[HSE06] BiMoO4 [Cmcm]: volumetric mass density = 7.59 g/cm³, decomposition energy ΔEd (compound minus competing phases) = 34 meV per atom